Simulation summary

When a bilayer of GaSe-type GaInS2 (S-Ga-In-S from the bottom) on SnS2 in AbC CaaC stacking (sites lettered from the bottom, anions in capitals, strained to a common lattice) is calculated with r2SCAN+rVV10 (remark: not checked against measurements), the energy relative to AbC AbbA stacking is 73.15 meV per unit cell, the distance from the top atomic plane of the lower layer to the bottom atomic plane of the upper layer is 3.803 Å and the electrostatic potential jump from the vacuum below to the vacuum above is -420.5 mV.